First-principles data

formula, space group, case, functional, remark, result
AgCu2PS4, Pmn21, interstitial S, hybrid DFT (HSE06), -, (+1/0) thermodynamic transition level above the valence band edge 0.35 eV; (+1/0) thermodynamic transition level below the conduction band edge 2.07 eV; (0/−2) thermodynamic transition level above the valence band edge 2.01 eV; (0/−2) thermodynamic transition level below the conduction band edge 0.41 eV
antimony telluride, No. 12, point defect Sb_i, r2SCAN+rVV10 with HSE06 band edges, "further charges may be stable; From another starting structure this defect rearranged the whole cell, so a lower form exists, its energies are upper limits, and its levels may be wrong", (+3/+1) thermodynamic transition level above the valence band edge 0.23 eV; (+3/+1) thermodynamic transition level below the conduction band edge 0.29 eV